* amorphous Ti0.9Lu0.1O1.95 on monolayer MoSe2: dielectric-dependent PBE0 (remark: a learned potential made the glass; this method failed its lab check) calculated insulator bandgap E$_g$ 4.730 eV
* amorphous Hf0.9Be0.1O1.9 on 4H-SiC: dielectric-dependent PBE0 (remark: a learned potential made the glass) calculated insulator bandgap E$_g$ 6.090 eV
* 4H-SiC covered by a-Al$_{0.5}$Ta$_{0.5}$O$_{1.22}$N$_{0.52}$: dielectric-dependent PBE0 (remark: a learned potential made the glass) calculated insulator bandgap E$_g$ 4.478 eV
* 1L-WSe$_2$ covered by a-SiO$_{0.44}$N$_{1.04}$: dielectric-dependent PBE0 (remark: a learned potential made the glass; this method failed its lab check) calculated insulator bandgap E$_g$ 5.788 eV
* Ga$_2$AsSb covered by a-Al$_2$O$_3$: dielectric-dependent PBE0 (remark: a learned potential made the glass; this method failed its lab check) calculated insulator bandgap E$_g$ 7.250 eV
* amorphous Hf2Nd2O7 on Si: dielectric-dependent PBE0 (remark: a learned potential made the glass; this method failed its lab check; 4f levels left out) calculated insulator bandgap E$_g$ 5.649 eV
* GaN covered by a-Y$_{0.9}$Ca$_{0.1}$O$_{1.45}$: dielectric-dependent PBE0 (remark: a learned potential made the glass) calculated insulator bandgap E$_g$ 5.484 eV
* GaN covered by a-Ti$_{0.8}$Ga$_{0.2}$O$_{1.63}$N$_{0.18}$: dielectric-dependent PBE0 (remark: a learned potential made the glass) calculated insulator bandgap E$_g$ 4.301 eV